First-principles data

According to SCAN, GeSiN2O (Cm) (-1.2% biaxial strain in the (001) plane) has a calculated smallest direct gap of 4.680 eV.
Measurements on CaTiO3 (orthorhombic perovskite, Pnma) find a smallest direct gap of 3.5 eV (Gamma-Gamma, approximate). According to TASK, cubic CaTiO3 (Pm-3m) has a calculated smallest direct gap of 3.217 eV.
According to r2SCANh, NaInClI (#160) (under 2 GPa) has a calculated smallest direct gap of 3.457 eV.
At the HSE06@PBE level, InGa₅N₆ (#156) (+3% (0001) biaxial strain, out-of-plane dimension fixed) shows a calculated smallest direct gap of 1.762 eV.
At the GFN1-xTB (tight binding) level, Mo4SSe7 (P3m1) (-0.5% biaxial strain in the (0001) plane) (remark: doubtful: it relaxed to a cell whose proportions differ from the given one's by over 8%) shows a calculated smallest direct gap of 0.717 eV.
Experimentally, TiO2 (I41/amd) has a smallest direct gap of 3.5 eV (anatase). At the PBE0 level, anatase (TiO₂) shows a calculated smallest direct gap of 4.715 eV.
According to PBEsol, Ca₄PSbO (#107) has a calculated smallest direct gap of 1.226 eV.
At the BLYP+D3(BJ) level, Sn₂S₃Se (#8) (+2.4% isotropic strain within the (100) plane) shows a calculated smallest direct gap of 0.811 eV.